* TiMo intermetallic in Cmmm, (010) surface plane, 9.3 Å film: WC calculated energy gap 0.00 eV
* ordered Cd0.5Hg0.5Te (11-20) in P3m1, 9.2 Å film: DFT (PBEsol) calculated energy gap 1.21 eV